Compound	Symmetry	System	Method	Remark	Result
Pb2ZrSnO6	R3m	-	DFT-LDA	-	hole eff. mass (directional harmonic avg.) 0.819 m₀
Sr2TiZrO6	P4/mmm	on the lattice of Sr2HfZrO6	DFT (PBE)	doubtful	hole eff. mass (directional harmonic avg.) 1.528 m₀
silver aluminate	#160	4.5 GPa	DFT-LDA	-	hole eff. mass (directional harmonic avg.) 1.107 m₀
ordered ScAl0.5Ga0.5O3	#8	-	rSCAN	doubtful	hole eff. mass (directional harmonic avg.) 2.157 m₀
ordered Hf0.5Zr0.25Ti0.25O2	#111	uniaxial ε_[100] = +1.5%, ε_⊥ = 0	DFT-LDA	doubtful	hole eff. mass (directional harmonic avg.) 2.304 m₀
ScSb3Se3Te3	#8	-	PBE+D3(BJ)	doubtful	hole eff. mass (directional harmonic avg.) 0.202 m₀
Sc2NAs	#156	-	DFT (PBEsol)	-	hole eff. mass (directional harmonic avg.) 2.758 m₀
Zn3SSeTe	#44	-	TPSS	-	hole eff. mass (directional harmonic avg.) 0.260 m₀
Na6AsPS4Se4	P1	-1% biaxial strain in the (001) plane	DFT (PBEsol)	-	hole eff. mass (directional harmonic avg.) 0.811 m₀; strain-induced change in total energy 0.866 meV per atom; average in-plane stress (tensile positive) -0.458 GPa
TaNbO5	P2/m	+1.2% biaxial strain in the (001) plane	DFT (PBEsol)	doubtful	hole eff. mass (directional harmonic avg.) 5.396 m₀
HfZrGe2O8	I-4	-	DFT (PBE)	doubtful	hole eff. mass (directional harmonic avg.) 1.421 m₀
Pb3ZrTi2O9	P4mm	+1.5% biaxial strain in the (001) plane	DFT (PBE)	-	hole eff. mass (directional harmonic avg.) 0.582 m₀
lithium niobate	#12	-	DFT (PBE)	-	hole eff. mass (directional harmonic avg.) 1.492 m₀
GaAl3O6	Cm	+1.5% biaxial strain in the (001) plane, other dimensions held	DFT (PBEsol)	doubtful	hole eff. mass (directional harmonic avg.) 4.180 m₀
ordered Sn0.5Si0.5O2	#5	-	DFT (PBEsol)	doubtful	hole eff. mass (directional harmonic avg.) 8.359 m₀
H2Mg2SiO5	#44	-	DFT (r2SCAN)	-	hole eff. mass (directional harmonic avg.) 6.689 m₀